We ran DD-PBE0 on HSE06 geometries on the C-vacancy pair (C_O–Vac_O) in ferroelectric orthorhombic HfO2 (charge +1, spin 1/2, on the O site with 4 Hf at a mean 2.18 Å and the O site with 4 Hf at a mean 2.18 Å, about C1 symmetry, nucleus: Hf with 6 O at 2.06 to 2.34 Å and 1 C at 2.44 Å, 2.44 Å from the atom with the most spin) (remark: this charge is never the stable one; the electron may be partly the host's own) and found that its net spin on the atom (in its Voronoi cell) is 0.039 electrons. We ran r²SCAN on Mn at the (11-24)[1-100] symmetric tilt grain boundary of hcp Ru (most open Ru substitutional site, solute coverage 1/0.65 nm⁻²) (remark: this method missed its lab check) and found that its segregation energy from a substitutional site in bulk Ru (negative if bound) is -0.40 eV. We ran PBEsol ΔSCF on r²SCAN geometries on the Al-vacancy pair (Al_La–Vac_La) in hexagonal La2O3 in P-3m1, No. 164 (charge -3, atom: O with 1 Al at 1.79 Å and 2 La at 2.30 Å, 1.8 Å from the defect) (remark: such values missed their lab check) and found that its core-level O 1s binding-energy shift (relative to the same site in the perfect crystal) is -0.30 eV and its core-level O 1s binding-energy shift (relative to the mean over O's sites in the perfect crystal) is -0.17 eV. When F on O's site next to P on Si's site in ZrSiO4 in I41/amd (charge -1, spin 1/2, about C1 symmetry, nucleus: Zr with 1 F at 2.10 Å and 7 O at 2.17 to 2.33 Å, 3.47 Å from the atom with the most spin) is calculated with PBEsol on HSE06 geometries (remark: hardly checked against measurements for such a metal; this charge is never the stable one; much of the isotropic part may be the PAW potential's error; the isotropic part is numerically unsure by about 3 MHz; the orbital term is left out, and may be large; the isotropic part lacks core polarization), the isotropic ⁹¹Zr hyperfine coupling a is 28.8 MHz. When polar orthorhombic (Pca21) ZrO2 with La on 3.12% of the cation sites and V on 3.12% of the cation sites (stress-free, one quasi-random Zr30LaVO64 cell, lowest unconstrained path found for polarization reversal in 32 formula units) is calculated with HSE06 on r²SCAN+rVV10 geometries (remark: not checked against measurements), the switching barrier is 12.5 meV per formula unit. When the recoil ejection of HCl from the surface of α-quartz SiO2(0001) with 9.7 nm⁻² of geminal silanols and 4.2 nm⁻² of added HCl (centre-of-mass kick of 0.381 eV on HCl away from the surface along its normal, not covalently bonded, H lying 0.93 Å below the highest atom, 1.44 nm² cell, 0 K, single run) is calculated with r²SCAN molecular dynamics (remark: may be off, as the trajectory didn't conserve energy well), the force pulling the HCl back (at 35.8 fs) is 0.07 eV/Å, the force pulling the HCl back (at 74.8 fs) is 0.07 eV/Å, the force pulling the HCl back (at 113.8 fs) is 0.08 eV/Å, the force pulling the HCl back (at 157.3 fs) is 0.08 eV/Å, the force pulling the HCl back (at 203.8 fs) is 0.09 eV/Å and the force pulling the HCl back (at 254.8 fs) is 0.06 eV/Å. We ran r²SCAN molecular dynamics on the recoil ejection of Cu from the surface of initially bare Cu(111), then modified (added H: 4.6 per nm²) (kick along the outward normal to the Cu atom, which has 9 Cu-Cu and 2 Cu-H bonds to the surface and lies 0.91 Å below the highest atom, 0.66 nm² cell at 0 K, one trajectory after a recoil of 5.359 eV) and found that its force pulling the Cu back (at 13.99 fs) is 0.73 eV/Å, its force pulling the Cu back (at 27.19 fs) is 1.17 eV/Å, its force pulling the Cu back (at 40.39 fs) is 1.73 eV/Å, its force pulling the Cu back (at 55.79 fs) is 2.09 eV/Å, its force pulling the Cu back (at 73.39 fs) is 2.20 eV/Å and its force pulling the Cu back (at 97.59 fs) is 1.62 eV/Å. We ran PW6B95-D3(BJ)//ωB97X-D3(BJ) on the gas-phase reaction Hf(MeCp)2(CH3)2 + Si(O)(OSiH3)2 → Hf(OSi(OSiH3)2(cyclo[C(CH3)CHCHCHCH]))(MeCp)(CH3)2 (second reactant: a molecular model of a silanone, which is an Si=O; surface modeled: silica) (remark: not checked against measurements; a lower saddle may exist) and found that its activation enthalpy at 298 K (from separated reactants, singlet path) is -2.1 kJ/mol.